DFT results

r2SCAN gives tetragonal LuVO4 in I4_1/a, #88 (on the lattice of ScVO4) an average nearest-neighbor distance of 1.794 Å and a mean Lu-site bond distance (CN = 8) of 2.244 Å.